DFT results

YOI (R-3m, rhombohedral), +1.2% biaxial strain in the (0001) plane | r2SCAN+D3(BJ) | perpendicular strain ε⊥ along the (0001) normal -0.619 %
Ca2Au2AsSb (P3m1), +3% biaxial strain in the (0001) plane | r2SCAN | perpendicular strain ε⊥ along the (0001) normal -2.650 %